Relaxed structures from a DFT study of a neutral N atom on P's site in H-covered GaP(001)-2×2

They can include metastable forms and reference structures, such as a clean host or a free molecule. Learned potentials proposed many of the starting structures, and made any amorphous part.

A slab (Ga56H16NP63), relaxed in r2SCAN+rVV10 with the first 28 atoms held:
136
Lattice="10.8736 0 0 0 10.8736 0 0 0 32.5" pbc="T T F"
H 0.59 0.59 6
H 6.027 0.59 6
H 2.128 2.128 6
H 7.565 2.128 6
H 4.846 4.846 6
H 10.283 4.846 6
H 0.59 6.027 6
H 6.027 6.027 6
H 2.128 7.565 6
H 7.565 7.565 6
H 4.846 10.283 6
H 10.283 10.283 6
P 1.359 1.359 6.929
P 6.796 1.359 6.929
P 4.078 4.078 6.929
P 9.514 4.078 6.929
P 1.359 6.796 6.929
P 6.796 6.796 6.929
P 4.078 9.514 6.929
P 9.514 9.514 6.929
Ga 2.718 0 8.288
Ga 8.155 0 8.288
Ga 0 2.718 8.288
Ga 5.437 2.718 8.288
Ga 2.718 5.437 8.288
Ga 8.155 5.437 8.288
Ga 0 8.155 8.288
Ga 5.437 8.155 8.288
P 4.072 1.39 9.646
P 9.504 1.394 9.646
P 1.39 4.072 9.646
P 6.831 4.067 9.646
P 4.067 6.831 9.646
P 9.509 6.827 9.646
P 1.394 9.504 9.646
P 6.827 9.509 9.646
Ga 0.028 0.027 10.973
Ga 5.465 0.028 10.989
Ga 2.776 2.775 11.027
Ga 8.212 2.776 11.039
Ga 0.027 5.464 10.989
Ga 5.464 5.465 10.972
Ga 2.775 8.213 11.04
Ga 8.212 8.212 11.027
P 1.393 1.392 12.338
P 6.829 6.829 12.337
P 6.83 1.394 12.36
P 4.129 4.129 12.371
P 9.564 4.127 12.394
P 1.394 6.83 12.359
P 4.128 9.564 12.394
P 9.565 9.565 12.372
Ga 8.199 0.04 13.725
Ga 2.745 0.055 13.725
Ga 0.054 2.744 13.725
Ga 5.477 2.763 13.725
Ga 2.762 5.476 13.725
Ga 8.18 5.491 13.724
Ga 0.039 8.198 13.725
Ga 5.491 8.181 13.725
P 4.104 1.418 15.082
P 9.566 1.389 15.086
P 1.416 4.103 15.081
P 6.825 4.13 15.087
P 4.13 6.825 15.086
P 9.538 6.851 15.082
P 6.852 9.54 15.081
P 1.39 9.565 15.084
Ga 5.478 0.041 16.398
Ga 8.198 2.762 16.411
Ga 0.037 5.474 16.399
Ga 2.762 8.198 16.41
Ga 0.041 0.038 16.479
Ga 2.761 2.763 16.481
Ga 5.476 5.476 16.484
Ga 8.198 8.199 16.481
P 6.838 1.396 17.748
P 1.394 6.835 17.742
P 4.121 9.562 17.747
P 9.56 4.118 17.752
P 1.403 1.4 17.852
P 4.115 4.118 17.861
P 6.838 6.841 17.857
P 9.556 9.553 17.857
Ga 2.801 0.005 19.162
Ga 8.163 0.079 19.162
Ga 5.513 2.712 19.16
Ga 0.005 2.792 19.162
Ga 8.242 5.445 19.16
Ga 2.708 5.517 19.16
Ga 0.079 8.153 19.162
Ga 5.441 8.246 19.16
P 4.182 1.332 20.534
P 9.509 1.447 20.526
P 6.9 4.056 20.501
P 1.334 4.173 20.528
P 9.625 6.774 20.534
P 4.039 6.917 20.501
P 1.456 9.5 20.516
P 6.783 9.622 20.527
Ga 5.467 5.488 21.649
Ga 0.052 0.03 21.733
Ga 2.749 2.747 21.71
Ga 8.21 8.208 21.71
Ga 8.2 2.756 22.021
Ga 2.743 8.213 22.043
Ga 5.492 0.04 22.068
Ga 0.042 5.464 22.068
P 4.113 4.146 22.944
P 6.81 6.843 22.944
P 1.409 1.395 23.027
P 9.561 9.548 23.028
P 6.853 1.436 23.491
P 9.52 4.104 23.492
P 1.415 6.835 23.492
P 4.122 9.541 23.493
Ga 5.347 3.02 24.544
Ga 7.936 5.61 24.544
Ga 2.737 0.291 24.613
Ga 0.108 2.538 24.604
Ga 3.031 5.409 24.577
Ga 5.547 7.925 24.577
Ga 10.665 8.219 24.614
Ga 8.418 10.848 24.604
N 6.215 4.741 25.387
P 2.05 3.512 25.689
P 7.444 8.907 25.689
P 0.779 10.178 25.725
P 4.932 6.024 25.891
P 10.083 0.873 26.029
P 3.689 2.02 25.98
P 8.936 7.267 25.98
H 6.521 4.435 26.313
H 1.733 3.865 27.021
H 7.09 9.223 27.021
H 1.103 9.853 27.064

A slab (Ga56H16NP63), relaxed in r2SCAN+rVV10 with the first 28 atoms held:
136
Lattice="10.8736 0 0 0 10.8736 0 0 0 32.5" pbc="T T F"
H 0.59 0.59 6
H 6.027 0.59 6
H 2.128 2.128 6
H 7.565 2.128 6
H 4.846 4.846 6
H 10.283 4.846 6
H 0.59 6.027 6
H 6.027 6.027 6
H 2.128 7.565 6
H 7.565 7.565 6
H 4.846 10.283 6
H 10.283 10.283 6
P 1.359 1.359 6.929
P 6.796 1.359 6.929
P 4.078 4.078 6.929
P 9.514 4.078 6.929
P 1.359 6.796 6.929
P 6.796 6.796 6.929
P 4.078 9.514 6.929
P 9.514 9.514 6.929
Ga 2.718 0 8.288
Ga 8.155 0 8.288
Ga 0 2.718 8.288
Ga 5.437 2.718 8.288
Ga 2.718 5.437 8.288
Ga 8.155 5.437 8.288
Ga 0 8.155 8.288
Ga 5.437 8.155 8.288
P 4.072 1.39 9.646
P 9.504 1.394 9.646
P 1.39 4.072 9.646
P 6.831 4.067 9.646
P 4.067 6.831 9.646
P 9.509 6.827 9.646
P 1.394 9.504 9.646
P 6.827 9.509 9.646
Ga 0.028 0.028 10.974
Ga 5.465 0.028 10.989
Ga 2.775 2.775 11.026
Ga 8.213 2.776 11.04
Ga 0.028 5.465 10.989
Ga 5.465 5.464 10.973
Ga 2.776 8.213 11.04
Ga 8.213 8.213 11.026
P 1.393 1.393 12.338
P 6.83 6.83 12.337
P 6.83 1.394 12.36
P 4.128 4.128 12.371
P 9.565 4.129 12.394
P 1.394 6.83 12.36
P 4.128 9.564 12.394
P 9.565 9.565 12.372
Ga 8.198 0.04 13.725
Ga 2.745 0.055 13.725
Ga 0.055 2.745 13.725
Ga 5.475 2.762 13.725
Ga 2.763 5.476 13.725
Ga 8.181 5.493 13.725
Ga 0.039 8.198 13.725
Ga 5.492 8.18 13.724
P 4.102 1.416 15.085
P 9.566 1.39 15.085
P 1.416 4.104 15.082
P 6.825 4.131 15.084
P 4.133 6.823 15.086
P 9.54 6.853 15.085
P 6.852 9.54 15.082
P 1.39 9.566 15.084
Ga 5.476 0.038 16.401
Ga 8.196 2.765 16.407
Ga 0.041 5.477 16.401
Ga 2.764 8.197 16.406
Ga 0.04 0.039 16.477
Ga 2.76 2.764 16.483
Ga 5.478 5.474 16.485
Ga 8.197 8.201 16.483
P 6.836 1.4 17.743
P 9.557 4.12 17.748
P 1.402 6.837 17.744
P 4.12 9.555 17.749
P 1.398 1.402 17.853
P 4.118 4.116 17.863
P 6.841 6.839 17.858
P 9.555 9.558 17.857
Ga 2.797 0.003 19.156
Ga 8.161 0.09 19.161
Ga 5.513 2.708 19.164
Ga 10.868 2.794 19.162
Ga 8.247 5.445 19.164
Ga 2.718 5.518 19.164
Ga 0.082 8.158 19.156
Ga 5.44 8.237 19.164
P 4.179 1.319 20.53
P 9.496 1.461 20.536
P 6.903 4.053 20.502
P 1.331 4.175 20.516
P 9.638 6.778 20.53
P 4.054 6.903 20.522
P 1.446 9.511 20.515
P 6.781 9.626 20.516
Ga 0.039 0.044 21.736
Ga 2.737 2.739 21.688
Ga 5.487 5.469 21.683
Ga 8.219 8.22 21.688
Ga 8.187 2.771 22.046
Ga 2.739 8.218 22.026
Ga 5.489 0.025 22.067
Ga 0.058 5.468 22.067
P 4.113 4.092 22.939
P 6.865 6.844 22.939
P 1.399 1.408 23.025
P 9.549 9.558 23.026
P 6.825 1.425 23.497
P 9.532 4.132 23.497
P 1.429 6.853 23.496
P 4.104 9.528 23.497
Ga 3.107 5.462 24.539
Ga 5.495 7.85 24.539
Ga 2.692 0.269 24.61
Ga 0.121 2.574 24.604
Ga 5.248 2.894 24.597
Ga 8.063 5.709 24.597
Ga 10.688 8.265 24.61
Ga 8.382 10.836 24.604
N 4.752 6.205 25.279
P 5.936 5.021 25.576
P 2.097 3.551 25.719
P 7.406 8.86 25.719
P 0.759 10.198 25.72
P 10.066 0.891 26.019
P 3.618 1.938 26.019
P 9.019 7.339 26.019
H 6.058 4.898 26.984
H 1.742 3.864 27.054
H 7.092 9.214 27.053
H 1.092 9.865 27.054

A slab (Ga56H16NP63), relaxed in r2SCAN+rVV10 with the first 28 atoms held:
136
Lattice="10.8736 0 0 0 10.8736 0 0 0 32.5" pbc="T T F"
H 0.59 0.59 6
H 6.027 0.59 6
H 2.128 2.128 6
H 7.565 2.128 6
H 4.846 4.846 6
H 10.283 4.846 6
H 0.59 6.027 6
H 6.027 6.027 6
H 2.128 7.565 6
H 7.565 7.565 6
H 4.846 10.283 6
H 10.283 10.283 6
P 1.359 1.359 6.929
P 6.796 1.359 6.929
P 4.078 4.078 6.929
P 9.514 4.078 6.929
P 1.359 6.796 6.929
P 6.796 6.796 6.929
P 4.078 9.514 6.929
P 9.514 9.514 6.929
Ga 2.718 0 8.288
Ga 8.155 0 8.288
Ga 0 2.718 8.288
Ga 5.437 2.718 8.288
Ga 2.718 5.437 8.288
Ga 8.155 5.437 8.288
Ga 0 8.155 8.288
Ga 5.437 8.155 8.288
P 4.071 1.391 9.646
P 9.505 1.393 9.646
P 1.391 4.072 9.646
P 6.829 4.068 9.646
P 4.068 6.829 9.646
P 9.508 6.827 9.646
P 1.393 9.505 9.646
P 6.828 9.508 9.645
Ga 0.027 0.027 10.975
Ga 5.465 0.027 10.985
Ga 2.778 2.778 11.029
Ga 8.212 2.775 11.037
Ga 0.028 5.465 10.986
Ga 5.462 5.461 10.977
Ga 2.775 8.212 11.037
Ga 8.212 8.212 11.027
P 1.394 1.394 12.337
P 6.829 6.828 12.337
P 6.831 1.392 12.356
P 4.128 4.128 12.384
P 9.564 4.128 12.388
P 1.392 6.831 12.357
P 4.128 9.564 12.388
P 9.564 9.564 12.376
Ga 8.196 0.041 13.727
Ga 2.747 0.055 13.72
Ga 0.054 2.747 13.72
Ga 5.482 2.754 13.731
Ga 2.755 5.482 13.731
Ga 8.182 5.489 13.72
Ga 0.04 8.195 13.727
Ga 5.489 8.181 13.72
P 4.106 1.405 15.087
P 9.568 1.394 15.082
P 1.404 4.107 15.085
P 6.837 4.124 15.086
P 4.125 6.836 15.087
P 9.537 6.847 15.082
P 6.846 9.538 15.08
P 1.395 9.567 15.08
Ga 5.472 0.022 16.415
Ga 8.214 2.764 16.421
Ga 0.023 5.472 16.415
Ga 2.765 8.215 16.421
Ga 0.044 0.042 16.466
Ga 2.764 2.766 16.467
Ga 5.473 5.47 16.462
Ga 8.193 8.195 16.472
P 6.839 1.394 17.737
P 1.396 6.841 17.737
P 1.407 1.406 17.835
P 4.119 4.119 17.841
P 9.556 4.119 17.796
P 6.828 6.829 17.835
P 4.119 9.556 17.799
P 9.556 9.556 17.833
Ga 8.166 0.074 19.14
Ga 5.517 2.712 19.141
Ga 2.719 5.524 19.14
Ga 0.071 8.162 19.14
Ga 2.797 0.054 19.183
Ga 0.049 2.793 19.18
Ga 8.187 5.444 19.18
Ga 5.439 8.182 19.183
P 9.506 1.458 20.494
P 6.827 4.059 20.542
P 1.41 4.177 20.542
P 9.604 6.779 20.494
P 1.45 9.514 20.486
P 6.787 9.595 20.486
P 4.181 1.405 20.559
P 4.055 6.832 20.559
Ga 0.063 0.066 21.692
Ga 8.174 8.17 21.692
Ga 2.937 2.947 21.849
Ga 5.299 5.289 21.849
Ga 5.496 0.024 21.982
Ga 8.192 2.763 21.98
Ga 0.045 5.474 21.98
Ga 2.74 8.212 21.982
P 1.451 1.462 22.951
N 4.118 4.118 22.954
P 6.785 6.775 22.951
P 9.555 9.555 22.975
P 6.812 1.427 23.38
P 9.555 4.118 23.413
P 1.425 6.809 23.38
P 4.118 9.555 23.412
Ga 5.147 2.968 24.264
Ga 3.09 5.268 24.265
Ga 2.695 0.264 24.519
Ga 0.102 2.538 24.531
Ga 8.134 5.698 24.531
Ga 5.542 7.972 24.52
Ga 10.716 8.252 24.551
Ga 8.395 10.858 24.551
P 2.064 3.504 25.528
P 6.173 4.731 25.528
P 7.457 8.914 25.653
P 0.78 10.196 25.654
P 3.662 1.986 25.816
P 4.575 6.25 25.816
P 10.077 0.886 25.963
P 9.034 7.351 25.962
H 1.854 4.017 26.829
H 6.383 4.217 26.828
H 7.114 9.242 26.985
H 1.122 9.866 26.985

A slab (Ga56H16NP63), relaxed in r2SCAN+rVV10 with the first 28 atoms held:
136
Lattice="10.8736 0 0 0 10.8736 0 0 0 32.5" pbc="T T F"
H 0.59 0.59 6
H 6.027 0.59 6
H 2.128 2.128 6
H 7.565 2.128 6
H 4.846 4.846 6
H 10.283 4.846 6
H 0.59 6.027 6
H 6.027 6.027 6
H 2.128 7.565 6
H 7.565 7.565 6
H 4.846 10.283 6
H 10.283 10.283 6
P 1.359 1.359 6.929
P 6.796 1.359 6.929
P 4.078 4.078 6.929
P 9.514 4.078 6.929
P 1.359 6.796 6.929
P 6.796 6.796 6.929
P 4.078 9.514 6.929
P 9.514 9.514 6.929
Ga 2.718 0 8.288
Ga 8.155 0 8.288
Ga 0 2.718 8.288
Ga 5.437 2.718 8.288
Ga 2.718 5.437 8.288
Ga 8.155 5.437 8.288
Ga 0 8.155 8.288
Ga 5.437 8.155 8.288
P 4.073 1.39 9.646
P 9.504 1.394 9.646
P 1.39 4.073 9.646
P 6.831 4.067 9.646
P 4.067 6.831 9.646
P 9.509 6.827 9.646
P 1.394 9.504 9.646
P 6.827 9.51 9.646
Ga 0.027 0.027 10.972
Ga 5.466 0.03 10.99
Ga 2.776 2.776 11.025
Ga 8.211 2.774 11.042
Ga 0.028 5.465 10.989
Ga 5.464 5.464 10.972
Ga 2.775 8.212 11.041
Ga 8.213 8.213 11.025
P 1.393 1.393 12.334
P 6.83 6.83 12.334
P 6.83 1.394 12.367
P 4.128 4.129 12.371
P 9.564 4.128 12.392
P 1.393 6.83 12.362
P 4.129 9.566 12.392
P 9.565 9.564 12.371
Ga 8.202 0.036 13.729
Ga 2.745 0.057 13.721
Ga 0.055 2.743 13.721
Ga 5.472 2.765 13.729
Ga 2.763 5.475 13.727
Ga 8.18 5.492 13.721
Ga 0.038 8.199 13.727
Ga 5.493 8.182 13.721
P 4.096 1.417 15.086
P 9.573 1.388 15.086
P 1.414 4.099 15.082
P 6.825 4.136 15.085
P 4.133 6.828 15.083
P 9.536 6.852 15.083
P 6.854 9.534 15.085
P 1.391 9.57 15.082
Ga 5.478 0.041 16.394
Ga 8.196 2.76 16.4
Ga 0.037 5.473 16.395
Ga 2.764 8.202 16.401
Ga 0.05 0.042 16.485
Ga 2.751 2.76 16.491
Ga 5.48 5.485 16.485
Ga 8.195 8.19 16.491
P 6.836 1.4 17.736
P 9.553 4.116 17.742
P 1.4 6.836 17.731
P 4.123 9.562 17.743
P 4.119 4.12 17.849
P 9.558 9.557 17.849
P 1.4 1.4 17.883
P 6.836 6.837 17.883
Ga 8.162 0.083 19.149
Ga 5.513 2.719 19.149
Ga 2.721 5.522 19.143
Ga 0.081 8.153 19.143
Ga 2.827 0.001 19.178
Ga 10.848 2.801 19.178
Ga 8.242 5.415 19.176
Ga 5.433 8.261 19.176
P 4.226 1.336 20.547
P 9.448 1.466 20.547
P 6.898 4.015 20.532
P 1.34 4.183 20.498
P 9.621 6.775 20.507
P 4.053 6.901 20.507
P 1.462 9.492 20.498
P 6.777 9.66 20.533
Ga 0.04 0.043 21.663
Ga 2.761 2.759 21.664
Ga 5.488 5.475 21.663
Ga 8.186 8.2 21.664
Ga 0.037 5.46 22.02
Ga 2.765 8.215 22.021
Ga 5.64 0.177 22.145
Ga 8.035 2.625 22.145
P 4.172 4.07 22.933
P 9.503 9.605 22.932
P 1.4 1.401 22.954
P 6.837 6.838 22.963
N 6.837 1.401 23.315
P 9.52 4.099 23.447
P 4.154 9.576 23.448
P 1.401 6.838 23.477
Ga 8.216 0.162 24.313
Ga 5.459 2.64 24.313
Ga 2.666 0.231 24.539
Ga 0.134 2.571 24.539
Ga 3.036 5.347 24.545
Ga 10.639 8.328 24.545
Ga 8.15 5.734 24.557
Ga 5.524 7.941 24.557
P 2.154 3.392 25.646
P 6.289 4.624 25.565
P 7.386 9.051 25.565
P 0.646 10.284 25.645
P 3.763 1.828 25.85
P 9.911 0.974 25.85
P 4.721 6.196 25.962
P 8.954 7.479 25.961
H 6.612 4.249 26.891
H 7.063 9.426 26.891
H 1.897 3.703 27.001
H 0.902 9.973 27.001

A slab (Ga56H16NP63), relaxed in r2SCAN+rVV10 with the first 28 atoms held:
136
Lattice="10.8736 0 0 0 10.8736 0 0 0 32.5" pbc="T T F"
H 0.59 0.59 6
H 6.027 0.59 6
H 2.128 2.128 6
H 7.565 2.128 6
H 4.846 4.846 6
H 10.283 4.846 6
H 0.59 6.027 6
H 6.027 6.027 6
H 2.128 7.565 6
H 7.565 7.565 6
H 4.846 10.283 6
H 10.283 10.283 6
P 1.359 1.359 6.929
P 6.796 1.359 6.929
P 4.078 4.078 6.929
P 9.514 4.078 6.929
P 1.359 6.796 6.929
P 6.796 6.796 6.929
P 4.078 9.514 6.929
P 9.514 9.514 6.929
Ga 2.718 0 8.288
Ga 8.155 0 8.288
Ga 0 2.718 8.288
Ga 5.437 2.718 8.288
Ga 2.718 5.437 8.288
Ga 8.155 5.437 8.288
Ga 0 8.155 8.288
Ga 5.437 8.155 8.288
P 4.072 1.39 9.645
P 9.505 1.393 9.645
P 1.39 4.072 9.643
P 4.067 6.831 9.645
P 9.508 6.826 9.645
P 1.394 9.505 9.648
P 6.827 9.508 9.643
P 6.83 4.068 9.653
Ga 0.027 0.028 10.976
Ga 5.466 0.028 10.984
Ga 2.776 2.777 11.022
Ga 8.216 2.772 11.043
Ga 0.027 5.463 10.984
Ga 5.46 5.468 10.98
Ga 2.776 8.211 11.041
Ga 8.211 8.211 11.022
P 1.395 1.396 12.335
P 6.828 6.838 12.341
P 6.832 1.385 12.36
P 4.119 4.13 12.375
P 9.572 4.126 12.394
P 1.391 6.826 12.357
P 4.132 9.567 12.39
P 9.561 9.562 12.37
Ga 8.196 0.026 13.732
Ga 2.749 0.059 13.717
Ga 0.068 2.747 13.732
Ga 5.478 2.763 13.714
Ga 2.747 5.473 13.734
Ga 8.18 5.489 13.714
Ga 0.035 8.193 13.717
Ga 5.494 8.196 13.734
P 4.108 1.421 15.075
P 9.57 1.385 15.072
P 1.411 4.104 15.12
P 6.827 4.127 15.069
P 4.128 6.827 15.073
P 9.534 6.847 15.075
P 6.851 9.544 15.12
P 1.391 9.565 15.063
Ga 5.476 0.078 16.426
Ga 8.203 2.756 16.389
Ga 0 5.475 16.426
Ga 2.758 8.202 16.387
Ga 0.045 0.033 16.455
Ga 2.799 2.763 16.5
Ga 5.474 5.477 16.459
Ga 8.196 8.161 16.5
P 1.4 6.833 17.722
P 4.122 9.556 17.727
P 1.407 1.398 17.823
P 6.838 1.464 17.776
P 9.492 4.118 17.781
P 9.557 9.549 17.828
P 4.178 4.123 17.882
P 6.832 6.778 17.878
Ga 2.827 0.029 19.122
Ga 8.16 0.081 19.111
Ga 0.003 2.794 19.111
Ga 2.737 5.523 19.122
Ga 0.054 8.127 19.122
Ga 5.434 8.217 19.122
Ga 5.689 2.892 19.287
Ga 8.062 5.268 19.288
P 4.236 1.394 20.468
P 9.452 1.504 20.455
N 6.88 4.075 20.454
P 1.346 4.178 20.459
P 9.562 6.719 20.468
P 4.124 6.832 20.486
P 1.457 9.498 20.453
P 6.778 9.609 20.459
Ga 5.659 5.297 21.506
Ga 0.022 0.06 21.636
Ga 2.765 2.763 21.644
Ga 8.194 8.191 21.645
Ga 8.017 2.939 21.76
Ga 5.479 0.036 21.969
Ga 0.046 5.476 21.969
Ga 2.771 8.186 21.959
P 1.401 1.397 22.916
P 4.184 4.111 22.875
P 6.844 6.772 22.875
P 9.56 9.555 22.916
P 6.83 1.468 23.314
P 9.487 4.126 23.314
P 1.403 6.843 23.389
P 4.112 9.553 23.39
Ga 8.405 0.017 24.443
Ga 0.064 2.55 24.443
Ga 3.018 5.421 24.448
Ga 5.534 7.938 24.448
Ga 2.679 0.258 24.51
Ga 5.254 2.822 24.501
Ga 8.134 5.702 24.501
Ga 10.698 8.277 24.51
P 2.014 3.512 25.539
P 7.443 8.941 25.539
P 6.21 4.746 25.615
P 0.745 10.211 25.622
P 10.046 0.909 25.897
P 3.571 1.941 25.912
P 4.64 6.315 25.914
P 9.015 7.384 25.912
H 1.688 3.902 26.858
H 6.541 4.414 26.949
H 7.054 9.268 26.859
H 1.067 9.888 26.96

A slab (Ga56H16NP63), relaxed in r2SCAN+rVV10 with the first 28 atoms held:
136
Lattice="10.8736 0 0 0 10.8736 0 0 0 32.5" pbc="T T F"
H 0.59 0.59 6
H 6.027 0.59 6
H 2.128 2.128 6
H 7.565 2.128 6
H 4.846 4.846 6
H 10.283 4.846 6
H 0.59 6.027 6
H 6.027 6.027 6
H 2.128 7.565 6
H 7.565 7.565 6
H 4.846 10.283 6
H 10.283 10.283 6
P 1.359 1.359 6.929
P 6.796 1.359 6.929
P 4.078 4.078 6.929
P 9.514 4.078 6.929
P 1.359 6.796 6.929
P 6.796 6.796 6.929
P 4.078 9.514 6.929
P 9.514 9.514 6.929
Ga 2.718 0 8.288
Ga 8.155 0 8.288
Ga 0 2.718 8.288
Ga 5.437 2.718 8.288
Ga 2.718 5.437 8.288
Ga 8.155 5.437 8.288
Ga 0 8.155 8.288
Ga 5.437 8.155 8.288
P 4.071 1.39 9.643
P 9.505 1.394 9.648
P 1.39 4.073 9.645
P 6.831 4.067 9.645
P 9.508 6.827 9.643
P 1.393 9.505 9.645
P 6.826 9.508 9.644
P 4.069 6.83 9.652
Ga 0.028 0.026 10.976
Ga 5.463 0.027 10.984
Ga 2.777 2.776 11.022
Ga 8.211 2.776 11.041
Ga 0.028 5.466 10.984
Ga 5.469 5.46 10.98
Ga 2.772 8.216 11.043
Ga 8.211 8.211 11.023
P 1.396 1.395 12.335
P 6.838 6.828 12.341
P 6.826 1.391 12.356
P 4.129 4.119 12.375
P 9.567 4.131 12.39
P 1.386 6.832 12.36
P 4.125 9.572 12.394
P 9.562 9.561 12.37
Ga 8.194 0.036 13.717
Ga 2.747 0.068 13.732
Ga 0.058 2.749 13.717
Ga 5.472 2.746 13.734
Ga 2.763 5.479 13.715
Ga 8.196 5.495 13.734
Ga 0.026 8.195 13.732
Ga 5.488 8.18 13.714
P 4.103 1.412 15.12
P 9.565 1.39 15.065
P 1.42 4.109 15.074
P 6.827 4.127 15.071
P 4.128 6.827 15.072
P 9.543 6.852 15.12
P 6.846 9.535 15.074
P 1.386 9.569 15.071
Ga 5.476 0 16.425
Ga 8.2 2.759 16.388
Ga 0.078 5.476 16.425
Ga 2.756 8.204 16.39
Ga 0.035 0.043 16.456
Ga 2.761 2.8 16.499
Ga 5.48 5.472 16.46
Ga 8.16 8.198 16.499
P 6.832 1.4 17.722
P 9.555 4.123 17.727
P 1.399 1.406 17.824
P 1.463 6.837 17.776
P 4.118 9.493 17.781
P 9.55 9.556 17.828
P 4.123 4.177 17.882
P 6.779 6.833 17.877
Ga 2.8 0.008 19.113
Ga 8.132 0.06 19.12
Ga 5.517 2.732 19.123
Ga 0.024 2.822 19.121
Ga 8.222 5.44 19.123
Ga 0.075 8.154 19.113
Ga 2.896 5.692 19.286
Ga 5.265 8.059 19.287
P 1.502 9.454 20.443
P 4.181 1.343 20.476
P 9.494 1.461 20.464
P 6.826 4.129 20.473
P 1.398 4.232 20.453
P 9.612 6.775 20.476
N 4.074 6.882 20.46
P 6.724 9.558 20.453
Ga 5.301 5.654 21.507
Ga 0.066 0.015 21.633
Ga 2.755 2.774 21.648
Ga 8.183 8.201 21.648
Ga 2.923 8.032 21.757
Ga 5.499 0.024 21.97
Ga 8.163 2.793 21.956
Ga 0.058 5.456 21.97
P 1.393 1.4 22.914
P 4.111 4.183 22.881
P 6.773 6.845 22.88
P 9.556 9.562 22.914
P 1.467 6.83 23.315
P 4.125 9.489 23.316
P 6.848 1.402 23.387
P 9.554 4.108 23.388
Ga 2.698 0.215 24.439
Ga 5.277 2.864 24.447
Ga 8.092 5.679 24.447
Ga 10.741 8.257 24.439
Ga 0.107 2.526 24.509
Ga 2.973 5.407 24.51
Ga 5.547 7.983 24.51
Ga 8.429 10.848 24.509
P 2.049 3.462 25.6
P 6.194 4.762 25.61
P 7.494 8.906 25.6
P 0.787 10.168 25.595
P 3.633 1.896 25.839
P 9.06 7.322 25.839
P 10.095 0.861 25.935
P 4.631 6.325 25.931
H 1.737 3.766 26.945
H 6.549 4.405 26.931
H 7.19 9.219 26.945
H 1.139 9.816 26.918

A slab (Ga56H16NP63), relaxed in r2SCAN+rVV10 with the first 28 atoms held:
136
Lattice="10.8736 0 0 0 10.8736 0 0 0 32.5" pbc="T T F"
H 0.59 0.59 6
H 6.027 0.59 6
H 2.128 2.128 6
H 7.565 2.128 6
H 4.846 4.846 6
H 10.283 4.846 6
H 0.59 6.027 6
H 6.027 6.027 6
H 2.128 7.565 6
H 7.565 7.565 6
H 4.846 10.283 6
H 10.283 10.283 6
P 1.359 1.359 6.929
P 6.796 1.359 6.929
P 4.078 4.078 6.929
P 9.514 4.078 6.929
P 1.359 6.796 6.929
P 6.796 6.796 6.929
P 4.078 9.514 6.929
P 9.514 9.514 6.929
Ga 2.718 0 8.288
Ga 8.155 0 8.288
Ga 0 2.718 8.288
Ga 5.437 2.718 8.288
Ga 2.718 5.437 8.288
Ga 8.155 5.437 8.288
Ga 0 8.155 8.288
Ga 5.437 8.155 8.288
P 4.074 1.384 9.647
P 9.506 1.396 9.645
P 1.384 4.074 9.647
P 6.837 4.065 9.647
P 4.065 6.837 9.647
P 9.507 6.825 9.645
P 1.396 9.506 9.645
P 6.825 9.507 9.645
Ga 0.031 0.031 10.968
Ga 5.462 0.016 10.996
Ga 2.778 2.778 11.017
Ga 8.224 2.778 11.047
Ga 0.016 5.462 10.996
Ga 5.462 5.462 10.964
Ga 2.778 8.224 11.047
Ga 8.209 8.209 11.021
P 1.398 1.398 12.33
P 6.832 1.391 12.348
P 1.391 6.832 12.348
P 6.824 6.824 12.329
P 4.128 4.128 12.359
P 9.565 4.128 12.427
P 4.128 9.565 12.427
P 9.565 9.565 12.354
Ga 8.202 0.036 13.705
Ga 2.746 0.091 13.744
Ga 0.091 2.746 13.744
Ga 5.479 2.757 13.707
Ga 2.758 5.479 13.707
Ga 8.146 5.491 13.744
Ga 5.49 8.145 13.744
Ga 0.035 8.201 13.705
P 9.569 1.39 15.06
P 4.105 1.474 15.11
P 1.474 4.105 15.108
P 6.768 4.127 15.109
P 4.127 6.768 15.11
P 9.537 6.852 15.059
P 6.852 9.537 15.058
P 1.39 9.569 15.058
Ga 5.478 0.046 16.359
Ga 0.064 0.063 16.441
Ga 8.191 2.761 16.366
Ga 0.046 5.477 16.36
Ga 2.76 8.192 16.366
Ga 8.174 8.175 16.447
Ga 2.931 2.933 16.602
Ga 5.307 5.305 16.598
P 6.777 1.458 17.694
P 9.557 4.12 17.697
P 1.458 6.778 17.694
P 4.12 9.557 17.697
P 1.455 1.456 17.795
N 4.119 4.119 17.778
P 6.781 6.781 17.795
P 9.557 9.557 17.803
Ga 5.33 2.903 18.916
Ga 2.908 5.335 18.916
Ga 2.8 0.018 19.094
Ga 8.132 0.112 19.086
Ga 0.011 2.794 19.094
Ga 8.227 5.445 19.094
Ga 0.106 8.126 19.086
Ga 5.438 8.221 19.094
P 4.177 1.408 20.385
P 9.494 1.461 20.441
P 6.829 4.064 20.371
P 1.41 4.174 20.371
P 4.06 6.83 20.385
P 9.617 6.778 20.442
P 1.459 9.497 20.427
P 6.78 9.614 20.427
Ga 0.04 0.032 21.622
Ga 2.752 2.761 21.629
Ga 5.486 5.477 21.628
Ga 8.198 8.206 21.623
Ga 5.489 0.07 21.906
Ga 8.148 2.768 21.906
Ga 0.09 5.47 21.905
Ga 2.749 8.168 21.906
P 1.396 1.396 22.906
P 4.119 4.119 22.917
P 6.841 6.841 22.906
P 9.556 9.556 22.917
P 9.556 4.119 23.323
P 4.119 9.556 23.326
P 6.831 1.407 23.373
P 1.406 6.831 23.373
Ga 2.692 0.249 24.474
Ga 0.097 2.541 24.473
Ga 5.255 2.829 24.498
Ga 2.983 5.41 24.497
Ga 8.141 5.697 24.473
Ga 5.545 7.989 24.474
Ga 10.698 8.261 24.49
Ga 8.413 10.851 24.49
P 2.025 3.482 25.599
P 6.213 4.756 25.601
P 7.47 8.923 25.603
P 0.768 10.189 25.603
P 10.073 0.887 25.909
P 3.594 1.909 25.907
P 4.645 6.329 25.907
P 9.038 7.351 25.909
H 1.685 3.805 26.933
H 6.555 4.432 26.934
H 7.131 9.252 26.936
H 1.106 9.86 26.936
